Simulation summary

formula, case, functional, remark, energy of the segregated solute minus that of the solute on a substitutional site in bulk W [eV]
"grain-boundary Mo in bcc W, S3 (111)[1-10] symmetric tilt boundary", "substituting for W 2.0 Å from the boundary plane, one solute atom per 0.70 nm²", DFT-r2SCAN, this method missed its lab check, -0.13